Computed values

[r²SCAN] O_i near the SiO2/4H-SiC(0001) and (000-1) interfaces (structure model 3), a-SiO2 on 4H-SiC(0001), Si face, interface 1, 1.0 Å into the SiO2, neighbours 2 Si at q = 0, 2 Si at q = -2 (remark: one site in one model; one charge is only metastable; the defect moves or rebonds away from this site; the same calculation in HSE06 missed its lab check): E_t − E_v (0/-2), 4H-SiC = 3.13 eV